Computed values

Ag2Cu3In [Cm], (010) surface, 7.6 Å film | DFT (LDA) (remark: doubtful) | density of states within about 0.2 eV of the Fermi level: 0.378 states/eV per atom
Na2CdSnS4 [I-4], (100) surface, 6.4 Å film | DFT-PBEsol | calculated smallest direct gap: 2.124 eV
Pd7AlGe2 [I4/mmm], (100) surface, 4.0 Å film | DFT (r2SCAN) | work function: 4.61 eV
NbPd6Zn [P4/mmm, #123] | SOGGA | volume: 14.4 Å³/atom
majindeite (Mg2Mo3O8) | HSEsol (remark: doubtful: the cell's symmetry or starting geometry may have kept it from a lower structure) | density of states within about 0.4 eV of the Fermi level: 0.000 states/eV per atom
SrZnOTe [Cmc2_1, #36] | MACE-MPA-0+D3(BJ) (machine-learned potential) | shear modulus (Hill average): 25.54 GPa | Young's modulus (Hill average): 65.74 GPa | Poisson's ratio (Hill average): 0.287 | longitudinal speed of sound in a polycrystal: 3.997 km/s | transverse speed of sound in a polycrystal: 2.184 km/s | elastic Debye temperature: 255.0 K
BaLaNO [Pmc2_1, #26], neutral nitrogen self-interstitial, 32-atom simulation cell, with respect to the elemental phases | MACE-MPA-0 (machine-learned potential) (remark: doubtful: it relaxed to a cell whose proportions differ from the given one's by over 8%) | formation energy: 0.01 eV
Ca3Sn2O7 [Cmc2_1, #36] | DFT (r2SCAN) | formation energy: -2.64 eV/atom
TaMo4S10 [Cm], neutral S vacancy (site 6 of 10), 30-atom cell, from the pure elements | rev-vdW-DF2 (remark: doubtful: it includes the strain energy of another functional's geometry) | formation energy: 3.33 eV
body-centered cubic gold | DFT-PBEsol | lattice constant a: 3.244 Å
BaLaAu2Zn2 [P-3m1], Ga substituting for Zn, 12.5% Ga | DFT (r2SCAN) | lattice constant a: 4.623 Å | lattice constant c: 8.355 Å | mean distance from the doped site to its 3 nearest neighbours: 2.659 Å
w-boron nitride [P6_3mc, #186], iron at the boron position, 1 of 36 replaced | PBEsol+SOC | net spin moment of the cell: 4.981 μB | largest spin moment on one atom: 3.621 μB | largest orbital moment on one atom, in size: 0.026 μB